compound  space group  case  method  ionization potential (semilocal DFT) [eV]  CBM depth below vacuum (semi-local functional) [eV]
Li$_{4}$Hf$_{3}$S$_{8}$ (lithium hafnium sulfide)  R-3m  (11-20) surface, atoms: as cut  r²SCAN+rVV10  5.35  3.77